Computed values

| Compound | Symmetry | Theory | Result |
|---|---|---|---|
| AlInLi$_{2}$S$_{4}$ | I$\bar{4}$, No. 82 | hybrid DFT (HSE06) | theoretical electronic band gap 4.1 eV |
| AgCaF5 | P-1 | DFT (r2SCAN) | ΔE$_{f}$ -2.5 eV per atom |
| AgAlSiS4 | Pc | DFT (PBE) | magnetization M 0.0 μB per atom |
| CuKSe | P6$_{3}$/mmc, No. 194 | DFT (r2SCAN) | ΔE$_{f}$ -0.8 eV per atom |